Calculated properties

Within r²SCAN, an O atom (bonded to 4 Zn at 1.95 to 2.04 Å) in amorphous GaZnO_x (Ga/Zn = 1/5) (melt-quench model no. 2, without defects) (remark: such values missed their lab check; a learned potential made the glass) is found to have a NQCC C_Q for ¹⁷O of 2.76 MHz and an electric field gradient asymmetry parameter of 0.36.
An O atom (neighbours Ga at 1.83 Å (which has 4 O), Ga at 1.84 Å (4 O), In at 2.17 Å (5 O)) in a-InGaZnO<sub>4</sub> (cooling rate 270 K/ps) (melt-quench model no. 6, without defects) was studied in r2SCAN ΔSCF (remark: not checked against measurements; a learned potential made the glass), where its O 1s XPS binding energy shift vs. the mean over O atoms in the defect-free film equals 0.46 eV.
An O atom (neighbours Ga at 1.88 Å (which has 5 O), Ga at 1.91 Å (3 O), Ga at 2.02 Å (5 O); 2.14 Å from the defect) at an O vacancy (charge +1; the missing O was bonded to 3 Ga; nearest metals Ga at 1.7 Å, Ga at 2.1 Å, Ga at 2.4 Å, Ga at 2.6 Å and Ga at 3.3 Å) in amorphous Ga2O3 was studied in r²SCAN (remark: not checked against measurements; a learned potential made the glass; this form is never the stable one in HSE06), where its oxygen-17 isotropic hyperfine coupling (HFC) equals -53.4 MHz, its ¹⁷O hyperfine principal value (smallest in magnitude) equals -40.2 MHz, its ¹⁷O hyperfine tensor eigenvalue of second-largest magnitude equals -40.5 MHz and its ¹⁷O hyperfine principal value (largest in magnitude) equals -79.5 MHz.
Within rev-vdW-DF2, the reaction AlClI2* → AlClI* + I* on Al/Ir-terminated IrAl(110) (remark: this method puts whole depositions too far uphill) is found to have a Δ<sub>r</sub>E for separately adsorbed species of -0.03 eV.
Ni(iPr-dad)2 adsorbed on Ni-terminated δ-Ni2Si(100) (axes b < a < c) (iPr-dad: 1,4-diisopropyl-1,4-diazabutadiene) was studied in RPBE//rev-vdW-DF2 (remark: the same calculation in rev-vdW-DF2 missed its lab check), where its adsorption energy E<sub>ads</sub> (negative = bound) equals 0.31 eV and its reaction energy to form it from solid nickel and gaseous CH<sub>4</sub>, NH<sub>3</sub> and H<sub>2</sub> equals 19.81 eV.
The band of the scissor of NH2 bonded to Si (3 modes per cell) at the reacting site before the step N-H* + Si(nPr)Cl3 → N-Si(nPr)Cl2* + HCl on β-Si<sub>3</sub>N<sub>4</sub>(0001) with 6.0 NH<sub>2</sub>/nm² and 6.0 NH/nm² (1.5 nm² supercell) was studied in r2SCAN+rVV10 (remark: not checked against measurements), where its IR intensity per cell with the field normal to the surface equals 90 km/mol.
Within RPBE//rev-vdW-DF2, Al<sub>3</sub>Sc(111), Al/Sc-terminated: cyclo[CH<sub>2</sub>CH<sub>2</sub>CH<sub>2</sub>CH<sub>2</sub>CH]* → cyclo[CH<sub>2</sub>CH<sub>2</sub>CH<sub>2</sub>CHCH]* + H* is found to have a reaction barrier measured from the adsorbed reactant of 0.69 eV.
Within harmonic transition-state theory on r2SCAN+rVV10//rev-vdW-DF2, the reaction Al(N(CH3)2)(CH3)* → Al(N(CH3)2)* + CH3* on Mo(111) (remark: the same calculation in rev-vdW-DF2 missed its lab check on barriers) is found to have a log10(k<sub>1</sub>/s⁻¹), forward step, T = 200 °C of 8.8, a log10(k<sub>1</sub>/s⁻¹), forward step, T = 300 °C of 9.7, a log10(k<sub>1</sub>/s⁻¹), forward step, T = 400 °C of 10.4 and a log10(k<sub>rev</sub>/s⁻¹) at 300 °C, per site at unit coverages of 8.6.